DFT results

Task: estimate the ωB97M-V without VV10//ωB97X-D3(BJ) result for gaseous TiOI (name: iodooxotitanium).
Answer: dipole moment 4.01 D

Task: estimate the r2SCAN meta-GGA result for an O atom (bonded to 1 In and 3 Zn at 1.92 to 2.15 Å) in a-InGaZnO4 cooled at a rate of 3 × 10¹² K/s (defect-free, quenched sample 8) (remark: such values missed their lab check; a learned potential made the glass).
Answer: quadrupole coupling C_Q of ¹⁷O 1.03 MHz and field-gradient asymmetry η 0.82

Task: estimate the PBEsol on rescaled r²SCAN geometries result for interstitial Br in CuAl2 (I4/mcm) (under 1 bar each of HBr and H2, if no compound forms) (remark: not checked against measurements; the small cell strains the interstitial, raising its energy).
Answer: log10 of the solubility in Br atoms per host atom (100 °C) -44.4, log10 of the solubility in Br atoms per host atom (400 °C) -27.1 and log10 of the solubility in Br atoms per host atom (800 °C) -19.0

Q: What does ωB97M-V//r²SCAN+rVV10 give for the reaction Ni(DME)* + 2 Cl* → Ni vacancy + NiCl2(DME)(g) (DME = 1,2-dimethoxyethane) at a top Ni atom (originally bonded to 5 Cl) on NiCl2(10-14) (1.44 nm² cell) (remark: not checked against measurements)?
A: The desorption energy of the etch product is 3.30 eV.

Q: What does ωB97X-D3(BJ) give for the pre-reactive complex in the gas-phase reaction of WF6 with Si(NH2)3 to give WF5 and SiF(NH2)3 (doublet; second reactant: a molecular model of a K centre, which is a threefold Si with an unpaired electron; surface modeled: silicon nitride)?
A: The entropy at 298 K and 1 bar relative to the separated reactants is -127.6 J/(mol K), the total Hirshfeld charge on the first reactant's atoms is 0.02 e and the net spin population on the first reactant's atoms is 0.01.

Q: What does r²SCAN+rVV10//rev-vdW-DF2 give for SiHCl2* on Si-terminated t-MoSi2(112) (remark: the same calculation in rev-vdW-DF2 missed its lab check; some starts fell apart, so it may be short-lived)?
A: The formation energy (against HCl(g), SiH4(g) and H2(g)) is -2.74 eV.

Task: estimate the ωB97M-V//ωB97X-D3(BJ) result for the dissociation of SF3Cl⁻ into SF3 and Cl⁻ in the gas phase (remark: not checked against measurements).
Answer: dissociation energy at 0 K 1.05 eV

Q: What does r2SCAN meta-GGA give for a vacant O site adjacent to a Mg atom occupying a Hf lattice site (VO–MgHf) in ferroelectric orthorhombic hafnia (in its lowest form at each charge) (remark: not checked against measurements)?
A: The transition level above valence band (0/-1) is 3.67 eV, the pressure coefficient of the transition level's height above the valence band (0/-1) is 1 meV/GPa and the pressure coefficient of the transition level's depth below the conduction band (0/-1) is 10 meV/GPa.

Task: estimate the r2SCAN meta-GGA result for a Ga atom (bonded to 4 O; to 5 O without the defect; 3.95 Å from the defect) at an O vacancy (charge +2; the missing O was bonded to 4 In; nearest metals In at 2.1 Å, In at 2.5 Å, In at 2.6 Å, In at 2.7 Å and Zn at 3.6 Å) in amorphous In-Ga-Zn-O (In:Ga:Zn = 2:1:1) (remark: not checked against measurements; a learned potential made the glass; without the cell's charged background, about 0.2 eV higher per unit of positive charge; with the core hole its sign may differ).
Answer: initial-state Ga 1s binding-energy shift (relative to its element's mean in the defect-free film) 0.19 eV and initial-state Ga 1s binding-energy shift (relative to the same atom without the defect) 0.25 eV

Task: estimate the transition-state theory on ωB97M-V//r²SCAN+rVV10 result for H2O adsorbed on a full inhibitor layer of butylphosphonic acid (bound by BuPO3H2 + OH* → PC4H10O3* + H2O; 5.4 per nm²) on amorphous Al2O3 surface with an OH density of 7.2 nm⁻² (1.11 nm² cell) (remark: r2SCAN+rVV10 missed its lab check on layers' densities and losses; one patch of a glass that a learned potential made; the reference surface relaxed to a lower form; the slab has a lower form).
Answer: Arrhenius activation energy of molecular desorption (250 °C) 0.39 eV, log10 of the rate constant of molecular desorption in s⁻¹ (150 °C) 11.1, log10 of the rate constant of molecular desorption in s⁻¹ (250 °C) 12.0, log10 of the rate constant of molecular desorption in s⁻¹ (350 °C) 12.6 and log10 of the rate constant of molecular desorption in s⁻¹ (450 °C) 13.0

Task: estimate the LAK on r²SCAN geometries result for an O atom (bonded to 3 Zn at 1.90 to 1.94 Å) in amorphous In-Ga-Zn-O (In:Ga:Zn = 1:1:2) (defect-free, quenched sample 2) (remark: such values missed their lab check; a learned potential made the glass).
Answer: quadrupole coupling C_Q of ¹⁷O 3.70 MHz

Task: estimate the DD-r²SCAN result for H in an interstitial position adjacent to C in an interstitial position (H_i–C_i) in silicon (net spin 0 μB at charge +1 and 1 μB at charge 0) (remark: such barriers missed their lab check, and real ones can be far lower).
Answer: classical capture barrier from the configuration-coordinate curves (hole capture at charge 0) 0.38 eV

Q: What does r²SCAN+rVV10//rev-vdW-DF2 give for the elementary step CH2NCH* → CH2* + HCN* on HfN(100) with mixed Hf/N termination (remark: the same calculation in rev-vdW-DF2 missed its lab check; the program warned about an electronic state)?
A: The activation barrier from the adsorbed reactant is 0.72 eV.

Q: What does RPBE//r²SCAN+rVV10 give for AlN(0001) with 75% of the surface Al atoms terminated by NH2 and 25% by NH3, after replacement of 9.0 NH2/nm² with Br (1.00 nm² cell) (remark: a rebuilt layer, which a real surface needn't reach; the polar slab has an unscreened field)?
A: The shift of the vacuum level from the unmodified surface (against the potential deep in the slab) is 2.45 eV.

Q: What does rev-vdW-DF2//r²SCAN+rVV10 give for SiH3 adsorbed on β-Si3N4(0001) with 6.0 NH2 and 6.0 NH per nm² (coverage 0.67 per nm², intact) (remark: not checked against measurements)?
A: The adsorption energy (negative if bound) is -0.21 eV.

Q: What does r²SCAN+rVV10 give for perovskite (CaTiO3)_8 containing 7 substitutional Sn at Ti positions (one quasi-random cell, stress-free, space group P-1, pseudocubic axes a ≤ b ≤ c) (remark: this method missed its lab check)?
A: The soft-mode frequency along a is 118 cm-1, the soft-mode frequency along b is 238 cm-1, the soft-mode frequency along c is 297 cm-1, the soft-mode share of the ionic permittivity along a is 0.26, the soft-mode share of the ionic permittivity along b is 0.14 and the soft-mode share of the ionic permittivity along c is 0.20.

Q: What does harmonic transition-state theory on r²SCAN+rVV10//rev-vdW-DF2 give for H loss from adsorbed SiH2Cl2 to give SiHCl2* and H* on the Ni/Si termination of NiSi(111) in the presence of preadsorbed Si (2.6 atoms nm⁻²) (1.16 nm² cell) (remark: the same calculation in rev-vdW-DF2 missed its lab check on clean surfaces' barriers)?
A: The log10 of the forward rate constant in s⁻¹ (200 °C) is 8.6, the log10 of the forward rate constant in s⁻¹ (300 °C) is 9.1, the log10 of the forward rate constant in s⁻¹ (400 °C) is 9.5, the log10 of the backward rate constant in s⁻¹ (300 °C, per site at unit coverages) is 2.5 and the log10 of the reaction probability per collision from the gas (300 °C) is -3.3.

Task: estimate the HSE06-D3(BJ)//r²SCAN+rVV10 with a ωB97M-V cluster correction result for the etch step (*Ge)2(*SiH)GeH + Br(g) → (*Ge)2(*SiH)Ge• + HBr(g) (Br• taking H) on H-terminated Si0.5Ge0.5(100)-(2×1) with one H per dimer atom (1.22 nm² cell) (remark: not checked against measurements; one random arrangement of the alloy; without the halogen atom's spin-orbit coupling).
Answer: reaction energy (from the separated reactants to the separated products) -0.69 eV and reaction energy (from the separated reactants to the adsorbed products, before desorption) -0.88 eV

Task: estimate the HSE06-D3(BJ)//r²SCAN+rVV10 result for a full inhibitor layer of phenol (bound by phenol → C6H5O* + H*, opening a bond of the surface) on amorphous SiO2 with a methylated surface, used as a model of SiOCH, having 2.8 Si-CH3 and 1.4 OH per square nanometer (1.45 nm² cell, 3.4 molecules per nm²) (remark: r2SCAN+rVV10 missed its lab check on layers' densities and losses; one patch of a glass that a learned potential made; the slab may have a lower form; this layer may not form).
Answer: mean reaction energy per molecule -0.84 eV

Task: estimate the r²SCAN ΔSCF on HSE06 geometries result for an Al atom (bonded to 1 F at 1.73 Å and 3 O at 1.74 to 1.75 Å; bonded to the added F; 3.7 Å into the amorphous Al2O3 from the interface) at an O vacancy with added F (charge +1; 2.3 Å into the amorphous Al2O3 from the interface) in a stack of amorphous InGaZnO4 with an amorphous Al2O3 overlayer (remark: atoms' shifts narrowly missed their lab check; one small model of the interface; the frozen core made Al's shifts 12% off in test molecules).
Answer: core-level Al 2p binding-energy shift (relative to the same atom without the defect) 0.69 eV

Task: estimate the harmonic transition-state theory on RPBE//rev-vdW-DF2 result for the reaction BCl* + H* → HCl* + B* on Rh(211) (remark: freeing the products takes more than this barrier; probably too high; only an estimate, as no saddle converged; a reactant or product has no intact minimum).
Answer: log10 of the forward rate constant in s⁻¹ (200 °C, per site at unit coverages) 2.6, log10 of the forward rate constant in s⁻¹ (300 °C, per site at unit coverages) 4.7 and log10 of the forward rate constant in s⁻¹ (400 °C, per site at unit coverages) 6.2

Task: estimate the DFT (PBEsol) result for perovskite (SrTiO3)_4 containing 3 substitutional Ba at Sr positions (lowest arrangement found, (001) film at +3% biaxial strain, space group Pmm2, pseudocubic axes a ≤ b) (remark: not checked against measurements; for one orientation of the dopants).
Answer: lattice constant a 4.085 Å, lattice constant b 4.085 Å, lattice constant c 3.868 Å, volume per formula unit 64.54 Å³ and mean bond angle at the anions that join octahedra 169.9 degrees

Task: estimate the scalar-relativistic ωB97M-V result for a free pair of neutral carbon and gold atoms (lowest electronic state found, head-on collision, by centre-of-mass energy) (remark: not checked against measurements).
Answer: distance of closest approach (at 1000 eV) 0.4525 Å and distance of closest approach (at 3000 eV) 0.3008 Å

Q: What does r²SCAN+rVV10 give for the removal of one surface atom as AlH(g) on Al(111) slab, initially bare, with H surface coverage of 4.8 atoms per square nanometre (0.83 nm² cell) (remark: not checked against measurements; a rebuilt layer, which a real surface needn't reach; an upper bound)?
A: The removal energy (at the easiest site found, with any ligands taken from the surface) is 3.53 eV.